First-principles data

According to DFT (r2SCAN), an extra Ge atom in amorphous Ti37Al27C36 (relaxed from the largest voids, mean over sites) (remark: not checked against measurements; a learned potential made the glass; an estimate, as the glass settled further at some sites) has a solution energy referenced to bulk Ge of 0.57 eV.

At the DFT (r2SCAN) level, an osmium dopant on a nitrogen site in hafnium nitride [Fm-3m, no. 225] (rich limits set by the pure elements or spontaneous vacancies, ignoring other compounds) (remark: not checked against measurements) shows an Os impurity formation energy in the Hf-rich limit, referenced to bulk Os of 5.05 eV and an Os impurity formation energy in the N-rich limit, referenced to bulk Os of 5.94 eV.